First-principles data

Calculations on HgPt2O6 in Pnnm with DFT-PBEsol yield a bulk modulus K of 171 GPa.
Calculations on ZnSnAs2 in P-42c with r²SCAN+rVV10 yield a bulk modulus K of 65 GPa.
With DFT-r2SCAN, we obtain for Ca5Ge2N6 in C2/m a bulk modulus K of 93 GPa.
With r²SCAN+rVV10, we obtain for Al2Ge7Se in I-4m2 a bulk modulus K of 69 GPa.
Calculations on ordered In0.2Al0.8As in I-4m2 with r²SCAN+rVV10 yield a bulk modulus K of 74 GPa.
With DFT-r2SCAN, we obtain for Cs2YbCdF6 in Fm-3m a bulk modulus K of 57 GPa.
With r²SCAN+rVV10, we obtain for Cs2NiSe16 in P42/nbc a bulk modulus K of 21 GPa.
Calculations on SiAsS in P-1 with r²SCAN+rVV10 yield a bulk modulus K of 24 GPa.